Computed values

Within PBEsol, Ni1 Ru1 W2 (Pmm2, No. 25) is found to have an average band velocity magnitude at EF of 3.571 10⁵ m/s, a GH of 113.9 GPa, an E_Hill of 303.9 GPa, a Hill-averaged Poisson ratio of 0.334, a polycrystalline longitudinal sound velocity of 5.372 km/s and a transverse wave speed cT in a polycrystalline solid of 2.679 km/s.
Pd1 Ta1 (P4/nmm, No. 129) (-1.5% biaxial strain in the (001) plane) was studied in r2SCAN (remark: doubtful), where its average band velocity magnitude at EF equals 4.810 10⁵ m/s.
Nb2MoZn (P4/mmm) (-0.75% uniaxial strain along [110]) was studied in rSCAN (remark: doubtful), where its average band velocity magnitude at EF equals 4.180 10⁵ m/s.
Ga1 In3 (I4/mmm, No. 139) was studied in BEEF-vdW (remark: doubtful), where its average band velocity magnitude at EF equals 11.41 10⁵ m/s.
Within LDA, ZrTiPdIn (P4mm) (remark: doubtful) is found to have an average band velocity magnitude at EF of 2.770 10⁵ m/s.
Within MS2, Ba1 Ge1 Sb1 (P6̄m2, No. 187) (on the lattice of BaGeAs) (remark: doubtful) is found to have an average band velocity magnitude at EF of 6.962 10⁵ m/s.
Within BEEF-vdW, S1 Sc2 Te1 (R3m, No. 160) is found to have an average band velocity magnitude at EF of 2.674 10⁵ m/s.
Al1 Mg1 Pd2 (Fm3̄m, No. 225) was studied in MS2 (remark: doubtful), where its average band velocity magnitude at EF equals 9.020 10⁵ m/s.
Within LDA, Ag1 Al1 (I4₁/amd, No. 141) (remark: doubtful) is found to have an average band velocity magnitude at EF of 9.249 10⁵ m/s.
K2SrIn (P4/mmm) was studied in HISS+SOC (remark: doubtful), where its average band velocity magnitude at EF equals 3.176 10⁵ m/s.
Cu3 Li1 (Pmm2, No. 25) (on the lattice of PdCu3) was studied in AM05 (remark: doubtful), where its average band velocity magnitude at EF equals 8.377 10⁵ m/s.
Within vdW-DF3-opt1, hcp Ir (P63/mmc) (remark: doubtful) is found to have an average band velocity magnitude at EF of 5.257 10⁵ m/s.
Within MS2, Al1 Cu2 Ta1 (P4/mmm, No. 123) (on the lattice of TaCo2Al) is found to have an average band velocity magnitude at EF of 5.964 10⁵ m/s.
Hf2 Ir1 Pd1 (Fm3̄m, No. 225) (on the lattice of Hf2MnIr) was studied in PBEsol (remark: doubtful), where its average band velocity magnitude at EF equals 5.569 10⁵ m/s.
TaPd2Zn (P4/mmm) was studied in HSE06 (remark: doubtful), where its average band velocity magnitude at EF equals 6.958 10⁵ m/s.
Within PBEsol, Co1 Ir3 (Pm3̄m, No. 221) (remark: doubtful) is found to have an average band velocity magnitude at EF of 3.843 10⁵ m/s.